Simulation summary

[r2SCAN] K₂PdO₂ in Immm, Vac_{O} (q = 0) defect: net moment change per monovacancy (ΔM_vac) = 0.00 μB